Calculated properties

optB86b-vdW on r2SCAN geometries gives iridium interstitial migration in TaN (space group P-6m2) (remark: not checked against measurements) a migration energy in the (001) plane of 2.12 eV, an upper bound on the barrier to 3D long-range migration, Em of 3.74 eV and a dissolution energy of Ir at the rate-limiting saddle point (reference: bulk iridium) of 14.30 eV.
rev-vdW-DF2//r2SCAN+rVV10 predicts that the reaction O-Mn(EtCp)* + NH3 → O-Mn(NH2)* + EtCpH (co-reactant's ligand exchange; following O-H* + Mn(EtCp)2 → O-Mn(EtCp)* + EtCpH; the grafted Mn is bonded to one O and one OH of the surface) on α-cristobalite SiO2(101) surface with a single-silanol density of 4.9 nm⁻² (1.63 nm² supercell) (remark: r2SCAN+rVV10 missed its lab check on barriers; a lower path may exist) has an Ea (relative to the adsorbed state) of 1.28 eV and an energy of the transition state above the separated reactants of 0.45 eV.
r2SCAN predicts that InGaZnO4 (R3m) with Re on 11.1% of the In sites (1.4×10²¹ cm⁻³) (crystal with Ga and Zn in separate layers, periodic array of neutral dopants, at the undoped r2SCAN lattice, no spin-orbit coupling) (remark: not checked against measurements; one dopant per cell can't show mixed charge states) has a no. of mobile electrons per dopant atom of 1.
RPBE ΔSCF on r2SCAN+rVV10 geometries predicts that a C atom (bonded to 2 H, N and C; one of 4 alike) of intact adsorbed SiH2(NEt2)2 on clean (0001) surface of ruthenium (0.63 nm⁻² coverage) (remark: its lab check passed, but had no case like this; at best metastable, as a reacted form is lower) has a C 1s BE (vs. EF, one-point calibration to experiment) of 285.13 eV.
ωB97M-V//r2SCAN+rVV10 predicts that the ligand transfer O* + WOF4 → O-WOF3* + F*, which hands F to a top Zn atom (originally bonded to 3 O) on bare wurtzite ZnO(10-10) (1.34 nm² cell) (remark: not checked against measurements) has an adsorption energy before reaction (negative if bound) of -2.56 eV, an energy change from the separated reactants to the product of -2.27 eV and an energy change of reaction from isolated reactants to product, best site found of -2.35 eV.
r2SCAN gives a Zn atom (neighbours O at 1.96, 1.98, 2.07 and 2.24 Å; H at 1.68 Å; nearest metal Zn at 2.74 Å; 1.68 Å from the defect) at two interstitial H from a split H2 (charge 0; as one H on metal and a hydroxyl; the metals nearest to either H are Zn at 1.7 Å, Zn at 1.8 Å, Ga at 2.3 Å, Zn at 2.5 Å and In at 2.7 Å) in In-Ga-Zn oxide (amorphous, 1:3:6 metal atomic ratio) (remark: such values missed their lab check; a learned potential made the glass) a C_Q (e²qQ/h) of ⁶⁷Zn of 11.8 MHz and an asymmetry ηQ of the quadrupole coupling tensor of 0.83.
RPBE on r2SCAN geometries predicts that yttrium diffusing by the vacancy mechanism in TaC (space group Fm-3m) (replacing tantalum, with a tantalum-site vacancy as its partner) (remark: not checked against measurements; activation energies built on it missed their lab check) has a migration barrier in all three dimensions of 5.18 eV and a peak energy of the highest impurity–vacancy exchange step, measured from the most strongly bound impurity–vacancy pair of 4.61 eV.
PBEsol predicts that a free-standing 1.13 nm thick (111) film of Pt (space group Fm-3m) (5 atomic layers, with 7.5 O atoms/nm² adsorbed in an ordered layer on the top face, 300 K, current along [1-21]) (remark: not checked against measurements) has a G_ball/W of 17.7 G₀/nm, a Sharvin conductance per unit area of 1.21 ×10¹⁵ S/m², a ballistic G/A as a fraction of the bulk value of 0.560, a bulk-normalized conductivity (CRTA, same τ as bulk) of 0.356 and a ballistic conductance ratio G/G_clean (same crystallographic direction) of 0.652.